First-principles data

When aqueous OH⁻ cleavage of the Si-As bond of the SiF₃-AsH₂ cluster, a model of arsenic-doped silicon (3 added explicit waters, c(etchant) = 1 mol/L, along the associative path) is calculated with ωB97M-V/SMD//B3LYP-D4 (remark: this method missed its lab check), the electronic energy change on forming the reactant complex from the isolated reactants is -19.4 kJ/mol, the electronic energy of adduct IM1 with respect to the separated reactants is -143.4 kJ/mol, the TS2 electronic energy (Si-As bond breaks, vs. free reactants) is -89.6 kJ/mol, the INT2 electronic energy relative to infinitely separated reactants (bond broken, new substituent on the central atom) is -98.2 kJ/mol, the TS3 electronic energy (H transfer, vs. free reactants) is -86.8 kJ/mol and the relative electronic energy of the third intermediate, post-cleavage with a new group bonded to the central atom, referenced to the infinitely separated reactants is -82.8 kJ/mol.
We ran ωB97M-V/SMD//B3LYP-D4 on HF-mediated scission of the B–N bond in B(NH₂)(OH)–NHB(NH₂)₂ in water (boron nitride cluster model) (3 added explicit waters, c(etchant) = 1 mol/L, along the associative path) (remark: this method missed its lab check) and found that its electronic energy change on forming the reactant complex from the isolated reactants is -49.2 kJ/mol, its electronic energy ΔE of the first TS (formation of the boron-fluorine bond) with the isolated reactants as zero is -31.9 kJ/mol, its electronic energy of adduct IM1 with respect to the separated reactants is -89.8 kJ/mol, its electronic energy of the second transition state (hydrogen transfer) with respect to the isolated reactants is -49.2 kJ/mol, its electronic energy of the addition intermediate Int2 relative to the separated-reactant asymptote is -54.9 kJ/mol and its TS3 electronic energy (H transfer, vs. free reactants) is -50.1 kJ/mol.
We ran ωB97M-V/SMD//B3LYP-D4 on Si-H bond cleavage in SiH(CH₃)₂-H, a cluster model of H-rich SiC or SiCO, by aqueous OH⁻ (3 added explicit waters, c(etchant) = 1 mol/L, along the associative path) (remark: this method missed its lab check) and found that its electronic energy change on forming the reactant complex from the isolated reactants is -19.0 kJ/mol, its electronic energy ΔE of the first TS (formation of the silicon-oxygen bond) with the isolated reactants as zero is 8.8 kJ/mol, its electronic energy of adduct IM1 with respect to the separated reactants is 0.8 kJ/mol, its TS2 electronic energy (Si-H bond breaks, vs. free reactants) is 19.3 kJ/mol, its INT2 electronic energy relative to infinitely separated reactants (bond broken, new substituent on the central atom) is -14.9 kJ/mol and its TS3 electronic energy (H transfer, vs. free reactants) is -10.5 kJ/mol.
When Zn-S bond breaking by OH⁻(aq) in ZnS modeled as a Zn(OH)(H₂O)₂-SH cluster (explicit solvation by 3 extra waters, 1 molar etchant, hydrolytic mechanism) is calculated with ωB97M-V/SMD//B3LYP-D4 (remark: this method missed its lab check; includes the metal's uptake of water; the metal may hold too few waters), the electronic energy change on forming the reactant complex from the isolated reactants is -116.1 kJ/mol, the electronic energy of the transition state relative to the separated reactants (Zn-O forms and Zn-S breaks) is -55.6 kJ/mol and the electronic energy of the post-reaction complex with respect to the separated reactants is -62.4 kJ/mol.
When the wet-etch step in which HBr in water breaks the Al-N bond of the AlN cluster model AlCl₂(H₂O)-NH₂ (3 additional explicit water molecules, 1 M preassociated etchant, incoming ligand binds to the metal first) is calculated with ωB97M-V/SMD//B3LYP-D4 (remark: this method missed its lab check; includes the metal's uptake of water; the metal may hold too few waters), the electronic energy change on forming the reactant complex from the isolated reactants is -107.1 kJ/mol, the electronic energy ΔE of the first TS (formation of the aluminum-bromine bond) with the isolated reactants as zero is -68.3 kJ/mol, the electronic energy of the pre-cleavage intermediate bearing a new non-water ligand on the metal, referenced to the free reactants is -74.6 kJ/mol, the electronic energy of TS2 (Al-N bond cleavage and H transfer) relative to the separated reactants is -4.5 kJ/mol and the electronic energy of the post-reaction complex with respect to the separated reactants is -62.9 kJ/mol.
When the aqueous cleavage of the Cd-Te bond of Cd(OH)(H2O)2-TeH (a cluster model of CdTe) by OH⁻ (3 further explicit waters, etchant at 1 mol/L, hydrolysis) is calculated with ωB97M-V/SMD//B3LYP-D4 (remark: this method missed its lab check; a structure keeps a stray imaginary mode; includes the metal's uptake of water; the metal may hold too few waters), the electronic energy change on forming the reactant complex from the isolated reactants is -111.9 kJ/mol, the transition-state electronic energy for Cd–Te bond cleavage relative to separated reactants is -45.4 kJ/mol and the electronic energy of the post-reaction complex with respect to the separated reactants is -49.1 kJ/mol.
When the aqueous cleavage of the Si-N bond of Si(OPO(OH)2)(OH)2-NHSiH3 (a cluster model of nitride in phosphoric acid) by HF with HCl (associative mechanism, 3 additional explicit waters, preformed etchant complex at 1 mol/L) is calculated with ωB97M-V/SMD//B3LYP-D4 (remark: this method missed its lab check), the electronic energy change on forming the reactant complex from the isolated reactants is -82.2 kJ/mol, the electronic energy of the first saddle point (Si–F bond making with H transfer) relative to the separated-reactant asymptote is -76.0 kJ/mol, the electronic energy of the adduct intermediate relative to the separated reactants is -137.9 kJ/mol, the TS2 electronic energy (Si-N bond breaks, vs. free reactants) is -112.8 kJ/mol and the electronic energy of the post-reaction complex with respect to the separated reactants is -169.3 kJ/mol.
When H₂O₂/HF oxidation of the Si-H bond in the SiGe cluster model SiH₂(GeH₃)-H, in water (stepwise oxidation mechanism, with 3 additional explicit waters, etchant as a preformed complex at 1 M) is calculated with ωB97M-V/SMD//B3LYP-D4 (remark: this method missed its lab check), the electronic energy change on forming the reactant complex from the isolated reactants is -16.8 kJ/mol, the electronic energy ΔE of transition state 1 (4 hydrogen transfers and Si–O bond formation) referenced to the free reactants is 69.3 kJ/mol, the electronic energy of the adduct intermediate relative to the separated reactants is 65.6 kJ/mol, the SCF energy of TS2 relative to the separated reactants, H-O bond making with Si-H and O-O bond rupture is 97.7 kJ/mol and the electronic energy of the post-reaction complex with respect to the separated reactants is -448.0 kJ/mol.
When Si-Ge bond oxidation in an aqueous medium with H₂SO₅ as the oxidizing agent (SiGe represented by a SiH₂(OH)-GeH₃ cluster) (stepwise oxidation mechanism, with 3 additional explicit waters, etchant as a preformed complex at 1 M) is calculated with ωB97M-V/SMD//B3LYP-D4 (remark: this method missed its lab check), the electronic energy change on forming the reactant complex from the isolated reactants is -33.4 kJ/mol, the electronic energy of the adduct intermediate relative to the separated reactants is -5.3 kJ/mol, the electronic energy of the second transition state relative to the separated reactants (Si-O forms, Ge-O forms, Si-Ge breaks, O-O breaks and H transfer) is 31.2 kJ/mol and the electronic energy of the post-reaction complex with respect to the separated reactants is -518.9 kJ/mol.
We ran ωB97M-V/SMD//B3LYP-D4 on the aqueous cleavage of the Hf-O bond of Hf(OH)3-OZr(OH)3 (a cluster model of doped or mixed HfO2) by F⁻ (microsolvated by 3 extra waters, 1 mol/L etchant, metal binds the entering ligand first) (remark: this method missed its lab check; includes the metal's uptake of water; the metal may hold too few waters; forms with a further bridge, which can be much lower, were left out) and found that its electronic energy change on forming the reactant complex from the isolated reactants is -150.3 kJ/mol, its electronic energy ΔE of the first TS (formation of the hafnium-fluorine bond) with the isolated reactants as zero is -129.5 kJ/mol, its electronic energy of the pre-cleavage intermediate bearing a new non-water ligand on the metal, referenced to the free reactants is -198.8 kJ/mol and its TS2 electronic energy (Hf-O bond breaks, vs. free reactants) is -150.3 kJ/mol.
When the wet-etch step in which HF in water breaks the Zr-O bond of the ZrO₂ cluster model Zr(OH)₃-OZr(OH)₃ (no further explicit solvent waters, etchant at 1 M, metal binds the new group first) is calculated with ωB97M-V/SMD//B3LYP-D4 (remark: this method missed its lab check; includes the metal's uptake of water; the metal may hold too few waters; forms with a further bridge, which can be much lower, were left out), the electronic energy change on forming the reactant complex from the isolated reactants is -48.1 kJ/mol, the electronic energy of the first saddle point (Zr–F bond making with H transfer) relative to the separated-reactant asymptote is -43.9 kJ/mol, the first-intermediate electronic energy (after the metal binds a new group other than water, before bond cleavage) referenced to the reactants at infinite separation is -124.3 kJ/mol, the electronic energy of the second transition state (hydrogen transfer) with respect to the isolated reactants is -49.4 kJ/mol, the electronic energy of IM2 (uncleaved, with a new non-water group attached to the metal) relative to the sum of the isolated reactant energies is -98.9 kJ/mol and the electronic energy of the third transition state (Zr–O bond breaking) with respect to the separated reactants is -64.2 kJ/mol.
We ran ωB97M-V/SMD//B3LYP-D4 on the aqueous cleavage of the Ge-Si bond of GeH2-Si on an edge of a ten-atom cage cut from silicon and capped with H, as on a (100) face, with Si elsewhere (a cluster model of SiGe) by OH⁻ (with 3 extra water molecules treated explicitly, 1 mol L⁻¹ etchant, direct pathway involving no adduct) (remark: this method missed its lab check) and found that its electronic energy change on forming the reactant complex from the isolated reactants is -25.7 kJ/mol, its electronic energy of the post-cleavage intermediate (new group on the central atom) minus the sum of the electronic energies of the isolated reactants is 16.4 kJ/mol, its electronic energy of the second transition state (hydrogen transfer) with respect to the isolated reactants is 64.0 kJ/mol and its electronic energy of the post-reaction complex with respect to the separated reactants is -5.3 kJ/mol.
We ran ωB97M-V/SMD//B3LYP-D4 on Si-C bond breaking by OH⁻ in the water-solvated Si(CH₃)(OH)₂-CH₃ cluster model of a low-permittivity organosilicate (3 added explicit waters, c(etchant) = 1 mol/L, along the associative path) (remark: this method missed its lab check) and found that its electronic energy change on forming the reactant complex from the isolated reactants is -61.0 kJ/mol, its electronic energy ΔE of the first TS (formation of the silicon-oxygen bond) with the isolated reactants as zero is -7.0 kJ/mol, its electronic energy of the adduct intermediate relative to the separated reactants is -26.8 kJ/mol, its electronic energy of TS2 (Si-C bond cleavage and H transfer) relative to the separated reactants is 65.5 kJ/mol and its electronic energy of the post-reaction complex with respect to the separated reactants is -154.9 kJ/mol.
We ran ωB97M-V/SMD//B3LYP-D4 on the aqueous cleavage of the Si-N bond of Si(CH3)3-NHSiH3 (a cluster model of SiCN) by water (helped by NH3) (3 further explicit waters, etchant at 1 mol/L, associative path) (remark: this method missed its lab check) and found that its electronic energy change on forming the reactant complex from the isolated reactants is -28.8 kJ/mol, its electronic energy ΔE of the first TS (formation of the silicon-oxygen bond) with the isolated reactants as zero is 50.3 kJ/mol, its electronic energy of the adduct intermediate relative to the separated reactants is 42.3 kJ/mol, its electronic energy of TS2 (Si-N bond cleavage and H transfer) relative to the separated reactants is 45.5 kJ/mol and its electronic energy of the post-reaction complex with respect to the separated reactants is -65.8 kJ/mol.
We ran ωB97M-V/SMD//B3LYP-D4 on aqueous silicon–hydrogen bond oxidation in the SiH₂(SiH₃)–H cluster model of Si with peracetic acid as the oxidizing agent (one-step oxidation, [etchant] = 1 M, 3 extra explicit H2O) (remark: this method missed its lab check) and found that its electronic energy change on forming the reactant complex from the isolated reactants is -24.4 kJ/mol, its electronic energy of the transition state relative to the separated reactants (Si-O forms, H-O forms, Si-H breaks, O-O breaks and H transfer) is 94.2 kJ/mol and its electronic energy of the post-reaction complex with respect to the separated reactants is -454.2 kJ/mol.
When the Si-Si bond of Si(OH)F-Si on an edge of an H-terminated ten-atom silicon cluster (a (100) surface model), oxidized by H₂O₂ in the presence of HCl in water (stepwise oxidation mechanism, with 3 additional explicit waters, etchant as a preformed complex at 1 M) is calculated with ωB97M-V/SMD//B3LYP-D4 (remark: this method missed its lab check), the electronic energy change on forming the reactant complex from the isolated reactants is -43.7 kJ/mol, the electronic energy ΔE of transition state 1 (2 hydrogen transfers and Si–O bond formation) referenced to the free reactants is 1.5 kJ/mol, the electronic energy of the adduct intermediate relative to the separated reactants is -1.5 kJ/mol, the electronic energy of the second transition state relative to the separated reactants (Si-O forms, Si-Si breaks, O-O breaks and 2 H transfers) is 22.4 kJ/mol and the electronic energy of the post-reaction complex with respect to the separated reactants is -574.8 kJ/mol.